When CaRbCsF4 in I4mm is calculated with PET-MAD-S 1.6 (machine-learned potential), the c44 is 10.52 GPa, the Poisson's ratio (Voigt–Reuss–Hill average) is 0.297, the polycrystalline longitudinal sound velocity is 3.999 km s⁻¹, the transverse sound velocity vt of the polycrystalline aggregate is 2.149 km s⁻¹ and the Debye temperature from elastic wave velocities is 260.8 K. When Mg5S3Se2 in Cm (+2.4% biaxial strain in the (001) plane) is calculated with r²SCAN, the elastic strain energy is 5.639 meV per atom and the avg. in-plane stress (+ = tension) is 1.546 GPa. We ran PET-OMat-S (machine-learned potential) on zinc-blende BeSe in F-43m (+3% shear strain between [001] and [110]) and found that its elastic strain energy is 3.177 meV per atom and its τ is 1.985 GPa. When scandium sesquisulfide (Sc2S3) in R-3 (at 2 GPa) is calculated with AM05, the mean atomic volume is 20.6 Å³ per atom. When Cu2TlCsCl4 in I222 is calculated with HSE, the mean atomic volume is 33.0 Å³ per atom. When NbAgK2O4 in I-4 is calculated with GGA-PBEsol (remark: doubtful), the hole conductivity effective mass (directional harmonic mean) is 5.710 m₀. When VSnS3Se in P3m1 is calculated with MACE-MPA-0 (machine-learned potential) (remark: doubtful: it includes the strain energy of another functional's geometry), the formation enthalpy is -0.36 eV/atom. We ran r²SCAN on GaZnTi6 in Pm-3 and found that its electron-phonon coupling strength λ is 0.184 and its electronic mean free path ℓ at 300 K is 6.824 nm. We ran MGGAC on rutile stannic oxide in P4_2/mnm (+3.6% shear strain between [001] and [110]) and found that its theoretical Eg (direct) is 2.380 eV. Experiment gives unstrained SnO2 (rutile, P42/mnm) a band gap of 3.5 eV. We ran GGA-PBEsol on ZnTi2N in R-3m and found that its formation enthalpy is -1.14 eV/atom. We ran GGA-PBEsol on AlLuIn2S6 in R3 and found that its average electron effective mass is 0.22 m₀. When Al8CoTi2 in P4/mmm is calculated with GGA-PBEsol, the theoretical band-gap energy is 0.00 eV.